Within DFT-PBEsol, TaRuIrCu [Pmmm, No. 47] is found to have an energy of formation of -0.28 eV/atom. MgZnTe2 [P-4m2, No. 115] ((100) biaxial strain, ε = +1.5%) was studied in DFT-HSE06, where its calculated band gap equals 2.32 eV. Within DFT-PBEsol, KRbLaYTe3S [Pm, No. 6] is found to have a mean electronic relative permittivity of 6.216 and a long-wavelength refractive index (mean over directions) of 2.493. Within HSEsol, Mg4LaY [F-43m, No. 216] is found to have a lowest optical phonon at the zone centre (negative if imaginary) of 72.41 cm⁻¹. Within DFT-r2SCAN, CaZrB4 [P6/mmm, No. 191] is found to have a density of states within about 0.2 eV of the Fermi level of 0.258 states/eV per atom, a Drude plasma energy (mean over directions) of 4.309 eV, a Drude plasma energy (in the basal plane) of 4.570 eV, a Drude plasma energy (along c) of 3.732 eV, a resistivity times mean free path, ρλ (mean over directions) of 15.38 10⁻¹⁶ Ω m² and a resistivity times mean free path, ρλ (in the basal plane) of 13.83 10⁻¹⁶ Ω m². YScC [P2/m] was studied in MS-B86bl, where its volume equals 20.8 Å³/atom. Sr2Cr3As2O2 [I-4m2, No. 119] (4 GPa) was studied in HISS, where its volume equals 16.2 Å³/atom. Ba2MoZnN [P4/mmm, No. 123] was studied in HISS (remark: doubtful; without LO-TO splitting), where its top optical phonon equals 465 cm-1. Within DFT-r2SCAN, STO [R-3, No. 148] ((10-10) biaxial strain, ε = +1.5%) is found to have a lattice constant c of 16.08 Å, a density of 4.525 g/cm³, a mean distance to the nearest neighbour of 2.001 Å, a shortest distance from Ti to its first shell of neighbours of 1.888 Å, a longest distance from Ti to its first shell of neighbours of 2.108 Å and a strain normal to the (10-10) plane of -1.153 %. In the lab, unstrained SrTiO3 (Pm-3m) shows a density of 5.1 g/cm³ (synthetic, specific gravity). Cs2PbCl2At2 [I4/mmm, No. 139] was studied in DFT-PBEsol, where its volume equals 43.7 Å³/atom. Within DFT (LDA), BaMgAsBr [P4/nmm, No. 129] (remark: doubtful: it includes the strain energy of another functional's geometry) is found to have an energy of formation of -1.45 eV/atom. Within PET-MAD-S 1.6 (machine-learned potential), In3Ga3P4Sb2 [P3m1, No. 156] is found to have a volume of 25.7 Å³/atom. WPt5 [R32, No. 155] was studied in EAM (force field), where its volume equals 15.7 Å³/atom. TiMnRhGe [F-43m, No. 216] ((001) biaxial strain, ε = -1.6%) was studied in LAK, where its energy relative to the unstrained cell equals 8.674 meV/atom and its mean in-plane stress, positive in tension equals -6.367 GPa. Within DFT-r2SCAN, Zr2AgIn [Pmmm, No. 47] is found to have a density of 8.067 g/cm³, a mean distance to the nearest neighbour of 2.948 Å, a lattice constant a of 3.245 Å, a lattice constant b of 4.326 Å, a lattice constant c of 5.941 Å and a mean distance from the Ag site to its 12 nearest neighbours of 3.085 Å. Within DFT-HSE06, In2GaAlP4 [Pm, No. 6] (under uniaxial strain of -3% in the [010] direction, other dimensions fixed) is found to have a calculated smallest direct gap of 1.806 eV, an energy relative to the unstrained cell of 9.467 meV/atom and a uniaxial stress, positive in tension of -4.491 GPa.